DFT results

MnP-type PdSi (Pnma), Ga substituting for Si, 12.5% Ga; PBE; unit-cell edge length a: 5.684 Å; b-axis lattice constant: 3.404 Å; c: 6.265 Å; mean dopant–neighbour distance over the 8 closest atoms: 2.650 Å; volume change per atom: 0.714 %
trigonal PtS2 (P-3m1, trigonal), nanosheet, 1-layer; LAK; ionization potential (IP): 6.76 eV
monoclinic W2Mo2S5Se3 (Cm, monoclinic), nanosheet, 1-layer; rev-vdW-DF2; cleavage energy: 0.37 J m-2
FeBr2, Cu substituting for Fe in a sheet, 25% Cu; PBE; work function φ: 5.48 eV
orthorhombic HfSn3O8 (Pmmm, orthorhombic), Ga replacing Sn (site 2 of 3), 1 of 6 replaced; LDA (remark: doubtful); total spin moment ms of the cell: 0.323 μ_B; largest local magnetic moment (spin contribution): 0.031 μ_B
AuBe5-type LuCu5, neutral vacancy on the Lu sublattice, 24-atom supercell, Lu-rich conditions; PBE; energy of formation: 3.25 eV
rock-salt ZrN (Fm-3m); PBEsol+D3(BJ)-ATM; DOS within ~0.4 eV of EF: 0.306 states/eV per atom
cubic CoAl3 (111) (Pm-3m, cubic), 10.9 Å thick film; PBEsol; work function φ: 4.34 eV